{"formula": "Cs2TlGaCl3F3", "sg": "R3m", "xc": "DFT-r2SCAN", "remark": "doubtful: it includes the strain energy of another functional's geometry", "formation energy referenced to the R3m phases of Cs2Tl2Cl3F3 and Cs2Ga2Cl3F3 [meV atom⁻¹]": 168.4}